First-principles data

G0W0 with spin-orbit coupling predicts that SnHg2S4 [P-42m] has a calculated Eg of 1.77 eV.
hybrid DFT (HSE06) gives Al2MgSe4 [Pnma] a calculated Eg of 3.12 eV.
r2SCAN0 gives AlLi3F6 [C2/m] a calculated Eg of 12.14 eV.
r2SCANh predicts that WIrGaO6 [P42nm] has a calculated Eg of 1.66 eV.
DFT (r2SCAN) gives LaV3Sb4 [Cm] a calculated Eg of 0.00 eV.
hybrid DFT (HSE06) gives CaGeP2 [I-42d] a calculated Eg of 1.52 eV.
DFT (r2SCAN) predicts that WC-type OsB has a calculated Eg of 0.00 eV.
DFT (r2SCAN) predicts that RuScAg2O5 [C2/m] has a calculated Eg of 0.17 eV.
r2SCAN+rVV10 predicts that GaAgTeS [Cc] has a calculated Eg of 1.09 eV.
GW (G0W0@r2SCAN) predicts that P2O5 [C2] has a calculated Eg of 9.10 eV. Experimentally, P2O5 (amorphous) has an optical gap of 8.6 eV (UV absorption edge).
hybrid DFT (HSE06) gives Bi2Ag2LiCs3 [C2/m] a calculated Eg of 1.47 eV.
hybrid DFT (HSE06) gives K8MnGa4Al3O16(OH)4 [P1] a calculated Eg of 1.61 eV.
hybrid DFT (HSE06) gives Co2MnO6H [P1] a calculated Eg of 2.38 eV.
DFT (r2SCAN) gives WCo3N5 [Cm] a calculated Eg of 0.00 eV.
r2SCAN+rVV10 predicts that ZnBeTe2 [Pca21] has a calculated Eg of 2.28 eV.
DFT (r2SCAN) gives Ba2AsI [R-3m] a calculated Eg of 1.51 eV.
DFT (r2SCAN) predicts that Fe2PdAg [Pmma] has a calculated Eg of 0.00 eV.
r2SCAN+U predicts that Mo10O27 [P2/m] has a calculated Eg of 0.00 eV.
hybrid DFT (HSE06) gives Rb3MnGa2O6(OH)4 [P2] a calculated Eg of 1.73 eV.
r2SCAN+U+rVV10 predicts that Mg2O5S [Pnma] has a calculated Eg of 5.54 eV.
hybrid DFT (HSE06) predicts that chondrodite (Mg5Si2O8F2) has a calculated Eg of 7.02 eV.
r2SCAN+U+rVV10 predicts that CoHfSnO6 [P-1] has a calculated Eg of 1.56 eV.
r2SCAN+rVV10 gives Sr3As4O12Br2 [P-3] a calculated Eg of 3.73 eV.
r2SCAN+rVV10 gives OsSe6 [C2/m] a calculated Eg of 0.00 eV.